Calculated properties

Compound; Symmetry; Case; Functional; Remark; Result
B₃PAsSb (010); Cm; thickness t = 5.1 Å; LDA; -; WF 5.59 eV
Sc₄Ru₇Ge₆; Im3̄m; -; LDA; -; DOS near EF (about ±0.4 eV) 0.725 states/eV per atom
Mo₅Cr₃N₈; Pmm2; neutral carbon interstitial (Cᵢ), relative to the pure elements, supercell of 32 atoms; GGA-PBEsol; doubtful: the cells may be in different spin or electronic states, so their differences needn't come from the stated change; formation energy E_f 3.03 eV
PdIn; Pm-3m; Bi substituting for Pd, 1 in 16; GGA-PBEsol; -; energy of substitution 2.91 eV